ZrIrCuIn (F-43m) | DFT-PBEsol | formation enthalpy -0.4 eV per atom
Hg6S2SeTe3 (P3m1) | PET-OMat-S (machine-learned potential) | formation enthalpy -0.1 eV per atom